DFT results

r2SCAN+rVV10 predicts that InSiSe3 (C2/m, no. 12) has an avg. Bader charge (In) of 0.89 e, an avg. Bader charge (Si) of 2.09 e and an avg. Bader charge (Se) of -0.99 e. DFT-r2SCAN predicts that AgIn5O8 (F-43m) has an avg. Bader charge (Ag) of 0.63 e, an avg. Bader charge (In) of 1.92 e and an avg. Bader charge (O) of -1.28 e. DFT-r2SCAN gives the Ir-Pt-Al compound IrPtAl2 (P4/mmm, no. 123) an avg. Bader charge (Ir) of -2.33 e, an avg. Bader charge (Pt) of -2.13 e and an avg. Bader charge (Al) of 2.23 e. r2SCAN+rVV10 predicts that the barium titanium selenide BaTiSe3 (C2221, no. 20) has an avg. Bader charge (Ba) of 1.52 e, an avg. Bader charge (Ti) of 1.68 e and an avg. Bader charge (Se) of -1.07 e. DFT-r2SCAN gives Sr3InAlSi2 (Imm2) an avg. Bader charge (Sr) of 1.34 e, an avg. Bader charge (In) of -0.92 e, an avg. Bader charge (Al) of 0.74 e and an avg. Bader charge (Si) of -1.92 e. r2SCAN+U predicts that K4NpO2(SO4)2Cl (P2/c, no. 13) has an avg. Bader charge (K) of 0.89 e, an avg. Bader charge (Np) of 2.68 e, an avg. Bader charge (S) of 4.06 e, an avg. Bader charge (Cl) of -0.85 e and an avg. Bader charge (O) of -1.35 e. DFT-r2SCAN predicts that the Ca-Au-Zn compound CaAu2Zn3 (C2/m, no. 12) has an avg. Bader charge (Ca) of 1.47 e, an avg. Bader charge (Au) of -1.15 e and an avg. Bader charge (Zn) of 0.28 e. r2SCAN+rVV10 predicts that the potassium americium selenide KAmSe4 (P4/nbm, no. 125) has an avg. Bader charge (K) of 0.81 e, an avg. Bader charge (Am) of 1.59 e and an avg. Bader charge (Se) of -0.60 e. DFT-r2SCAN gives the Zr-Pt-Zn compound Zr5PtZn4 (P4/mmm, no. 123) an avg. Bader charge (Zr) of 1.23 e, an avg. Bader charge (Pt) of -1.86 e and an avg. Bader charge (Zn) of -1.07 e. DFT-r2SCAN gives Ra3Np2N6 (I4/mmm) an avg. Bader charge (Ra) of 1.47 e, an avg. Bader charge (Np) of 2.08 e and an avg. Bader charge (N) of -1.43 e. DFT-r2SCAN predicts that the calcium platinum silicide CaPtSi (P21/c, no. 14) has an avg. Bader charge (Ca) of 1.42 e, an avg. Bader charge (Pt) of -1.81 e and an avg. Bader charge (Si) of 0.40 e. DFT-r2SCAN gives the potassium thorium fluoride K5ThF9 (Cmc21, no. 36) an avg. Bader charge (K) of 0.89 e, an avg. Bader charge (Th) of 2.99 e and an avg. Bader charge (F) of -0.83 e. DFT-r2SCAN predicts that the Cu-Ag compound Cu3Ag17 (P1, no. 1) has an avg. Bader charge (Cu) of 0.10 e and an avg. Bader charge (Ag) of -0.02 e. DFT-r2SCAN gives the Sr-Cu-Ga compound Sr3Cu2Ga4 (C2/m, no. 12) an avg. Bader charge (Sr) of 1.37 e, an avg. Bader charge (Cu) of -0.65 e and an avg. Bader charge (Ga) of -0.70 e. DFT-r2SCAN predicts that NdCrOSe2 (C2/m, no. 12) has an avg. Bader charge (Nd) of 2.05 e, an avg. Bader charge (Cr) of 1.36 e, an avg. Bader charge (O) of -1.36 e and an avg. Bader charge (Se) of -1.03 e. DFT-r2SCAN gives Yb6Cl13 (C2/c) an avg. Bader charge (Yb) of 1.71 e and an avg. Bader charge (Cl) of -0.79 e. r2SCAN+U predicts that BaCr(PO4)2 (C2/m, no. 12) has an avg. Bader charge (Ba) of 1.72 e, an avg. Bader charge (Cr) of 2.19 e, an avg. Bader charge (P) of 3.88 e and an avg. Bader charge (O) of -1.46 e. r2SCAN+rVV10 gives C14H11ErN2O11 (P-1, no. 2) an avg. Bader charge (N) of -1.32 e, an avg. Bader charge (H) of 0.45 e, an avg. Bader charge (Er) of 2.30 e, an avg. Bader charge (C) of 0.66 e and an avg. Bader charge (O) of -1.26 e. DFT-r2SCAN predicts that Sr2Pd6SiB (R-3m, no. 166) has an avg. Bader charge (Sr) of 1.40 e, an avg. Bader charge (Pd) of -0.53 e, an avg. Bader charge (Si) of 0.30 e and an avg. Bader charge (B) of 0.05 e. DFT-r2SCAN gives Ba3YB9O18 (P63/m, no. 176) an avg. Bader charge (Ba) of 1.70 e, an avg. Bader charge (Y) of 2.33 e, an avg. Bader charge (B) of 2.41 e and an avg. Bader charge (O) of -1.62 e. DFT-r2SCAN gives Mg14ZrBi (Amm2) an avg. Bader charge (Mg) of 0.41 e, an avg. Bader charge (Zr) of -3.44 e and an avg. Bader charge (Bi) of -2.27 e. DFT-r2SCAN gives Sc8Ge3Te4S (R-3m, no. 166) an avg. Bader charge (Sc) of 1.60 e, an avg. Bader charge (Ge) of -1.97 e, an avg. Bader charge (Te) of -1.33 e and an avg. Bader charge (S) of -1.57 e. r2SCAN+rVV10 predicts that C10H12N2O3 (P21) has an avg. Bader charge (C) of 0.37 e, an avg. Bader charge (H) of 0.23 e, an avg. Bader charge (O) of -1.27 e and an avg. Bader charge (N) of -1.33 e. DFT-r2SCAN predicts that the Ba-Pd-In compound Ba3Pd4In4 (Immm, no. 71) has an avg. Bader charge (Ba) of 1.21 e, an avg. Bader charge (Pd) of -0.99 e and an avg. Bader charge (In) of 0.08 e. r2SCAN+U predicts that YMgFe2O6 (P1) has an avg. Bader charge (Y) of 2.24 e, an avg. Bader charge (Mg) of 1.77 e, an avg. Bader charge (Fe) of 1.91 e and an avg. Bader charge (O) of -1.31 e. DFT-r2SCAN gives the calcium nickel silicide Ca2NiSi (Amm2, no. 38) an avg. Bader charge (Ca) of 1.33 e, an avg. Bader charge (Ni) of -1.37 e and an avg. Bader charge (Si) of -1.28 e. DFT-r2SCAN predicts that the Ca-Ru-Sn compound Ca3Ru4Sn4 (I-43m, no. 217) has an avg. Bader charge (Ca) of 1.41 e, an avg. Bader charge (Ru) of -0.76 e and an avg. Bader charge (Sn) of -0.30 e. DFT-r2SCAN gives LiBaBO3 (P21/c, no. 14) an avg. Bader charge (Li) of 0.89 e, an avg. Bader charge (Ba) of 1.63 e, an avg. Bader charge (B) of 2.38 e and an avg. Bader charge (O) of -1.63 e. r2SCAN+rVV10 predicts that LiGa3I4 (I4/mmm) has an avg. Bader charge (Li) of 0.92 e, an avg. Bader charge (Ga) of 0.54 e and an avg. Bader charge (I) of -0.64 e. DFT-r2SCAN gives the lanthanum ruthenium silicide La2Ru3Si (R-3m, no. 166) an avg. Bader charge (La) of 1.23 e, an avg. Bader charge (Ru) of -0.78 e and an avg. Bader charge (Si) of -0.10 e. DFT-r2SCAN gives the scandium titanium tin carbide Sc4Ti2Sn3C3 (C2/c, no. 15) an avg. Bader charge (Sc) of 1.60 e, an avg. Bader charge (Ti) of 1.55 e, an avg. Bader charge (Sn) of -1.00 e and an avg. Bader charge (C) of -2.17 e. DFT-r2SCAN predicts that the Y-In compound Y13In2 (P-1, no. 2) has an avg. Bader charge (Y) of 0.37 e and an avg. Bader charge (In) of -2.37 e.